Computed values

Within PET-OMAD-S+D3(BJ) (machine-learned potential), monoclinic Ge₂SiN₄ (space group #6) (-2% uniaxial strain along [010]) is found to have a volume per atom of 11.4 Å³ per atom.
Within PBE+SOC, orthorhombic HgSnSeTe (space group #25) (+4.5% uniaxial strain along [010]) is found to have a near-Fermi-level density of states (DOS, window half-width ≈ 0.2 eV) of 0.196 states/eV per atom, an avg. Fermi velocity vF of 6.164 10⁵ m/s and a uniaxial stress (tension positive) of 3.134 GPa.